Calculated properties

[r2SCAN+rVV10] α-cristobalite SiO₂(101) with a single-silanol density of 4.9 nm⁻², band of the bend of OH bonded to Si (mixed with the Si-O stretch of OH bonded to Si; motion of the slab's own bonds; the lower in wavenumber of 2 such; one mode per cell) at the reacting site before the step O-MoCl4* + BEt3 → O-MoEtCl3* + BEt2Cl (earlier: MoCl5 binds at O-H and loses Cl as HCl), 1.6 nm² cell: relative weight of the specified vibration in the band = 45 %
[r2SCAN+rVV10] β-Si₃N₄(0001) with surface densities of 6.0 nm⁻² for NH₂ and 6.0 nm⁻² for NH, band of the C-C stretch of CH bonded to two C and Hf (mixed with the bend of CH bonded to two C and Hf; the 2nd highest in wavenumber of 3 such; 6 modes per cell) at the reacting site after the step N-H* + Hf(MeCp)2Me(OMe) → N-Hf(MeCp)2(OMe)* + CH4, 1.5 nm² cell (remark: the product may have lower forms): relative weight of the specified vibration in the band = 59 %